Simulation summary

We ran HSE06 on Na2Fe2Ru2O9 in P-3c1 and found that its theoretical smallest direct band-gap energy Eg,dir is 2.45 eV.
When Pd2CuHg in P4/mmm is calculated with r2SCAN, the volume per atom is 15 Å^3/atom.